Simulation summary

According to r²SCAN+rVV10, the Si(Ru)[0] defect in Mg1 Ru1 Si4 in Fmmm (24-atom cell, from the pure elements) has a formation enthalpy of 5.74 eV.

According to r²SCAN, As4 Ba1 Ga2 Mg1 Sr1 in Cm has a Sr–neighbour distance averaged over the 7 closest atoms of 3.306 Å and a Ba–neighbour distance averaged over the 7 closest atoms of 3.360 Å.

According to LDA+U, Cu1 F8 Sr2 in C2/m has a maximum local spin moment of 0.551 Bohr magnetons.

According to r²SCAN+D3(BJ)-ATM, the O(N) defect (site 1 of 5) in Al3 Ga3 N5 P1 in Cm (1 in 15) (remark: doubtful: the cell isn't fully relaxed) has a substitutional energy of -0.72 eV.